## α-cristobalite GeO2 (P41212), (100) surface, 12.5 Å film
PBEsol results
γ_surf: 0.49 J/m^2

## Pt2Pd2Sn, (100) film, about 9 Å thick ({100} on the underlying tetragonal axes), with Cu for the outermost Pd
vdW-DF-C09 results
work function Φ: 4.73 eV